| Formula | Symmetry | System | Method | Remark | Result | experiment |
|---|---|---|---|---|---|---|
| NiAs-type BaO | P63/mmc | -1% biaxial strain in the (11-20) plane | sX-LDA | - | calculated VBM–CBM gap 3.54 eV | unstrained BaO (Fm-3m): band gap = 4.2 eV (single crystal) |
| Cu$_{2}$CdSiSSe$_{3}$ | Cm | -1.6% uniaxial strain along [100] | PBE0 | - | volume 21.7 Å3/atom | - |
| ordered MgCl$_{1.5}$Br$_{0.5}$ | Pmm2 | - | r2SCAN+D3(BJ) | - | effective mass of electrons 0.39 m₀ | - |
| Be$_{2}$CdHgTe$_{4}$ | I$\bar{4}$ | - | r2SCAN0 | - | calculated E$_{g}$ (direct) 2.856 eV | - |
| Mg$_{2}$Zn$_{3}$S$_{3}$Se$_{2}$ | R3m | - | DFT (LDA) | doubtful: it includes the strain energy of another functional's geometry | ΔE$_{f}$ -0.98 eV/atom | - |
| Sr$_{3}$PdAs$_{4}$ | Immm | +1.2% biaxial strain in the (001) plane | DFT-PBEsol | without LO-TO splitting | highest optical phonon frequency at Γ 235 cm-1 | - |
| MgHgZnCdTe$_{4}$ | Cm | -3% biaxial strain in the (010) plane, other dimensions held | r2SCAN+D4+SOC | - | strain energy 18.95 meV per atom; average in-plane normal stress (+ tensile, − compressive) -3.257 GPa | - |
| AlB2N3 | I-4m2 | -0.5% biaxial strain in the (001) plane | DFT-r2SCAN | - | strain along the (001) plane normal 0.274 % | - |
| HfSe | P63/mmc | on the lattice of TiSe | optB86b-vdW | - | calculated VBM–CBM gap 0.00 eV | - |
| Ti$_{2}$N | R$\bar{3}$m | - | TPSS | - | N(E) within ~0.2 eV of E$_{F}$ 0.836 states/eV per atom; mean carrier speed at the Fermi energy 2.917 10⁵ m/s | - |
| W$_{5}$Mo | Cmmm | - | AM05 | - | N(E) within ~0.4 eV of E$_{F}$ 0.504 states/eV per atom | - |
| Ag$_{2}$ZnSiO$_{4}$ | Pc | - | DFT-r2SCAN | - | calculated VBM–CBM gap 1.05 eV | - |
| half-Heusler LiMgBi | F$\bar{4}$3m | - | DFT-PBEsol | - | isotropic Poisson ratio (VRH) 0.227; longitudinal wave velocity of the polycrystalline aggregate 3.521 km/s; polycrystalline shear wave velocity 2.091 km/s; Debye temperature (elastic) 234.0 K | - |
| PbS$_{2}$ | Fd$\bar{3}$m | - | DFT-HSE06 | - | calculated VBM–CBM gap 1.15 eV | - |
| Mg$_{4}$Te$_{3}$O | P$\bar{4}$3m | - | r2SCAN+rVV10 | - | volume 26.0 Å3/atom | - |
| Mo$_{5}$Pt$_{3}$ | Cmmm | - | optB88-vdW | - | N(E) within ~0.2 eV of E$_{F}$ 0.778 states/eV per atom | - |